Within HSE06 ΔSCF on r2SCAN+rVV10 geometries, an F atom (bonded to H, and to Hf of the surface; donating an H bond to F) of intact adsorbed HF on fluorinated monoclinic HfO2(-111) with a surface F density of 18.3 × 10¹⁴ cm⁻² (adsorbed at an areal density of 0.76/nm²) (remark: not checked against measurements; the surface is metastable, as it has a lower form; a bond of the surface opens) is found to have a F 1s core-electron binding energy shift (ΔCEBE) relative to F bound to H in an isolated HF molecule of -0.62 eV.